Computed values

formula  space group  case  method  remark  result
gold indium antimonide (AuInSb)  P3m1  (11-20) slab, 12.2 Å thin film  r2SCAN+SOC  -  density of states within about 0.2 eV of the Fermi level 0.459 states/eV per atom
Sr3In4Ge2  C2/m  (010) surface, 6.9 Å film  r2SCAN  -  density of states within about 0.2 eV of the Fermi level 0.434 states/eV per atom
intermetallic BaAg2Bi2  P21/m  -  r2SCAN  -  density of states within about 0.2 eV of the Fermi level 0.350 states/eV per atom
zirconium nitride (Zr3N2)  R3m  (11-20) slab, 9.6 Å thin film  r2SCAN  -  density of states within about 0.2 eV of the Fermi level 0.653 states/eV per atom
MoSi2-type Au2Al  I4/mmm  -  WC  -  density of states within about 0.2 eV of the Fermi level 0.239 states/eV per atom; mean Fermi velocity 11.56 10⁵ m/s
Ru2CoAl3  P4/mmm  (101) surface, 5.6 Å film  HSE06  doubtful: the cells may be in different spin or electronic states, so their differences needn't come from the stated change  density of states within about 0.2 eV of the Fermi level 0.487 states/eV per atom
intermetallic Mg2ScZn  I4/mmm  (100) slab, 4.5 Å thin film  HSE06  -  density of states within about 0.2 eV of the Fermi level 0.402 states/eV per atom
Mg2Ru2Sn  P4/mbm  (100) surface, 9.9 Å film  r2SCAN  -  density of states within about 0.2 eV of the Fermi level 0.821 states/eV per atom